Simulation summary

Formula  Space group  System  Method  Remark  Substitution energy [eV]
titanium orthosilicate  P2  Sb replacing Ti (site 2 of 2), 1 in 6  PBE  -  6.74
In3GaS4  P3m1  Sn replacing In (site 1 of 3), 1 in 12  PBE+D3(BJ)  -  1.22
Ba2HfZrO6  P4/mmm  Sr replacing Ba, 1 in 6  PW91  doubtful: it includes the strain energy of another functional's geometry  0.21
GaAl5Sb6  P3m1  Sn replacing Al (site 1 of 5), 1 in 15  PBEsol+D3  doubtful: it includes the strain energy of another functional's geometry  0.92
TaNbCN  R3m  Ti replacing Nb, 1 in 7  PBE  -  -1.15
NbWS2Se2  P-6m2  P replacing S, 1 in 8  PET-OMat-S (machine-learned potential)  doubtful: it includes the strain energy of another functional's geometry  1.22
β-silicon nitride  -  C replacing N (site 2 of 2), 1 in 16  PBE  doubtful: it includes the strain energy of another functional's geometry  3.39
Au4Cu  R-3m  Pt substituting for Au (next to 12 Au), 1 in 28  PBE  -  0.09
K4HgP2  R-3m  Rb substituting for K (10-fold site), 1 in 16  LDA  -  0.09
Au3AgIn  P3m1  Zn replacing In, 1 in 6  SevenNet-0 (machine-learned potential)  -  0.26
TiMoS2Te2  P-6m2  Br replacing S, 1 in 8  SevenNet-0 (machine-learned potential)  doubtful: it includes the strain energy of another functional's geometry  0.53
SiGe  R-3m  As replacing Ge, 1 in 14  PBEsol  doubtful  0.43
NaAlSi  P4/nmm  Sn replacing Al, 1 in 8  LDA  doubtful: it includes the strain energy of another functional's geometry  0.94
platinum(II) sulfide  P4_2/mmc  Cl replacing S, under -0.75% of biaxial strain in the (001) plane, 1 in 16  PBEsol  -  1.67
Ti3Ta3Al2C4  P3m1  Ga replacing Al (next to 6 Al and 6 Ta), 1 in 8  PBE  doubtful  0.06
Ti2WMoS8  P3m1  As substituting for S (site 5 of 8), 1 in 24  r2SCAN  doubtful: it includes the strain energy of another functional's geometry  2.12